r2SCAN on HSE06 geometries run on disilicon dinitride oxide (#36), vacancy on the Si sublattice, charge -3, spin 1/2, about C1 symmetry, nucleus: N with 2 Si at 1.65 to 1.67 Å, with the most spin finished: quadrupole coupling eQVzz/h of ¹⁴N = 4.22 MHz, net spin on the atom (in its Voronoi cell) = 0.657 electrons
DFT-HSE06 run on beta-trisilicon tetranitride, Si-site Cr, charge -2, spin 2, about Cs symmetry, nucleus: N with 2 Si at 1.65 to 1.66 Å and 1 Cr at 1.94 Å, 1.94 Å from the atom with the most spin (remark: the sign means little, as η is near 1) finished: quadrupole coupling eQVzz/h of ¹⁴N = 1.39 MHz, field-gradient asymmetry η = 0.95
DFT-HSE06 run on wurtzite aluminium nitride (#186), N-site C, charge +2, spin 1/2, about Cs symmetry, nucleus: N with 4 Al at 1.84 to 1.91 Å, 3.16 Å from the atom with the most spin, mean of 2 alike (remark: this charge is never the stable one; the ground state is unsure; the sign means little, as η is near 1) finished: quadrupole coupling eQVzz/h of ¹⁴N = -0.37 MHz, field-gradient asymmetry η = 0.98
r2SCAN on HSE06 geometries run on wurtzite GaN (P63mc), Na on Ga's site, charge 0, spin 1, about Cs symmetry, nucleus: N with 3 Ga at 1.94 to 1.96 Å and 1 Na at 2.25 Å, with the most spin, mean of 2 alike finished: quadrupole coupling eQVzz/h of ¹⁴N = 3.15 MHz, net spin on the atom (in its Voronoi cell) = 0.682 electrons
PBEsol on HSE06 geometries run on h-boron nitride, nitrogen–boron divacancy (V(N)–V(B)), at the measured lattice, charge -1, spin 1/2, about C2v symmetry, nucleus: N with 2 B at 1.39 to 1.40 Å, with the most spin, mean of 2 alike (remark: the sign means little, as η is near 1) finished: quadrupole coupling eQVzz/h of ¹⁴N = -0.95 MHz
r2SCAN on HSE06 geometries run on α-aluminium oxide, vacancy–N complex (V(O)–N(O)), charge +2, spin 1/2, about C1 symmetry, nucleus: N with 4 Al at 1.86 to 2.21 Å, part of the defect and with the most spin finished: quadrupole coupling eQVzz/h of ¹⁴N = 5.42 MHz, net spin on the atom (in its Voronoi cell) = 0.804 electrons
r2SCAN on HSE06 geometries run on zincite (zinc(II) oxide), N in an interstitial position, charge +2, spin 1/2, about Cs symmetry, nucleus: N with 2 O at 1.33 to 1.36 Å and 1 Zn at 1.97 Å, part of the defect and with the most spin (remark: this charge is never the stable one) finished: quadrupole coupling eQVzz/h of ¹⁴N = 5.10 MHz, net spin on the atom (in its Voronoi cell) = 0.644 electrons
r2SCAN on HSE06 geometries run on hexagonal germanium oxide, O-site N, charge +1, spin 1, about C1 symmetry, nucleus: N with 2 Ge at 1.93 to 1.95 Å, part of the defect and with the most spin (remark: a lower, rearranged state exists) finished: quadrupole coupling eQVzz/h of ¹⁴N = -3.31 MHz, net spin on the atom (in its Voronoi cell) = 1.797 electrons
r2SCAN on HSE06 geometries run on alpha-quartz silicon dioxide, N–N complex (N(O)–N(O)), charge +1, spin 1/2, about C1 symmetry, nucleus: N with 1 N at 1.38 Å and 2 Si at 1.81 to 1.87 Å, part of the defect and with the most spin finished: quadrupole coupling eQVzz/h of ¹⁴N = 4.00 MHz, net spin on the atom (in its Voronoi cell) = 0.452 electrons